{"compound": "BaGeO3", "space_group": "P212121", "system": "at 300 K", "method": "DFT-r2SCAN", "frequency below which phonons contribute 50% of κL [cm^-1]": 38, "frequency below which phonons contribute 90% of κL [cm^-1]": 333}
{"compound": "GaPdTeO6", "space_group": "C2/c", "system": "absolute temperature 600 K", "method": "DFT-r2SCAN", "frequency below which phonons contribute 50% of κL [cm^-1]": 78, "frequency below which phonons contribute 90% of κL [cm^-1]": 193}
{"compound": "Ni3CdCs4F12", "space_group": "R-3m", "system": "absolute temperature 300 K", "method": "r2SCAN+U", "frequency below which phonons contribute 50% of κL [cm^-1]": 38, "frequency below which phonons contribute 90% of κL [cm^-1]": 146}
{"compound": "SnAl2O4", "space_group": "Ama2", "system": "absolute temperature 300 K", "method": "DFT-r2SCAN", "frequency below which phonons contribute 50% of κL [cm^-1]": 54, "frequency below which phonons contribute 90% of κL [cm^-1]": 299}